Task: estimate the PBE result for a lead atom occupying a silver lattice site (Pb$_{Ag}$) (11-fold site) in Ag$_{2}$CuSn in P2$_{1}$/m (-1.2% biaxial strain in the (001) plane (indexed on the ordered cell), 12.5% Pb doping).
Answer: density of states N(E) averaged over approximately E$_{F}$ ± 0.4 eV 0.299 states/eV per atom

Task: estimate the PBE result for neutral interstitial hydrogen (H$_{i}$) in Sn$_{2}$GeSi in P3m1 (referenced to the elemental phases, 36 atoms per supercell, biaxial ε$_{∥}$ = -0.75% in (0001)) (remark: doubtful).
Answer: formation energy 1.1 eV